First-principles data

- Ba₂Cu₄GeSb₃ (C222), Pb dopant on a Sb site (Pb(Sb)) (4-fold site), sublattice concentration 1/9: HSE06 substitution energy 0.78 eV
- HfSe3, neutral Se vacancy (4-fold site) in a sheet, 32-atom cell: r2SCAN (remark: doubtful) work function 5.50 eV
- MoCoNi₂Si₅ (I-4m2): PBEsol density of states within about 0.4 eV of the Fermi level 0.455 states/eV per atom
- chalcopyrite silver gallium telluride: HSE06 calculated widest gap near the Fermi level 1.188 eV, calculated gap between filled and empty levels 1.188 eV [measured: band gap = 1.32 eV (chalcopyrite, 298 K, direct)]